Computed values

formula, case, functional, remark, activation barrier from the adsorbed reactant [eV], energy of the transition state relative to the gas-phase reactant [eV], "energy of the transition state less that on the clean surface, both relative to the gas [eV]"
reaction AlH3(N(CH3)3)* → AlH2(N(CH3)3)* + H* on Al/Co-terminated CoAl(110) precovered with 6.6 Cl per nm², simulation cell of 0.91 nm² in the surface plane, rev-vdW-DF2, "this method missed its lab check on clean surfaces' barriers; the layer rearranges into a higher form than its reference, and a lower one may exist", 0.19, -2.57, 0.83